DFT results

According to transition-state theory on rev-vdW-DF2//r2SCAN+rVV10, H2 adsorbed on amorphous Si3N4 with 4.3 NH2 and 4.3 NH per nm², carrying the product of Ru(chd)(CO)3 → Ru(chd)(CO)2* + CO (surface cell area 1.16 nm², p = 10 Pa) (remark: not checked against measurements; one patch of a glass that a learned potential made; the slab has a lower form) has a log10(θ) at adsorption-desorption equilibrium for the intact molecule, 250 °C, reactions ignored of -7.1.

According to transition-state theory on r2SCAN+rVV10, bis(ethylcyclopentadienyl)ruthenium adsorbed on a full inhibitor layer of butylamine (bound by BuNH2 → C4H10N* + ½ H2; 6.1 per nm²), less one molecule per cell, on clean Cu(111) (surface cell area 1.48 nm², p = 10 Pa) (remark: not checked against measurements; with estimated vibrations) has a log10(θ) at adsorption-desorption equilibrium for the intact molecule, 250 °C, reactions ignored of -8.1.

At the transition-state theory on optB88-vdW//r2SCAN+rVV10 level, tetrakis(dimethylamido)titanium adsorbed on a full inhibitor layer of butanethiol (bound by BuSH + OH* → C4H9S* + H2O; 2.7 per nm²), less one molecule per cell, on a-TiO₂ (4.1 OH/nm²) (surface cell area 1.46 nm², p = 10 Pa) (remark: not checked against measurements; one patch of a glass that a learned potential made; with estimated vibrations) shows a log10(θ) at adsorption-desorption equilibrium for the intact molecule, 250 °C, reactions ignored of -0.7.

According to transition-state theory on optB88-vdW//r2SCAN+rVV10, Mo(CO)6 adsorbed on a full inhibitor layer of trimethoxy(phenyl)silane (bound by SiPh(OMe)3 → SiC9H13O3* + ½ H2; 1.3 per nm²), less one molecule per cell, on clean Mo(110) (surface cell area 1.54 nm², p = 10 Pa) (remark: not checked against measurements; the adsorbed molecule has taken so much charge that it has all but reacted; with estimated vibrations) has a log10(θ) at adsorption-desorption equilibrium for the intact molecule, 250 °C, reactions ignored of 0.0.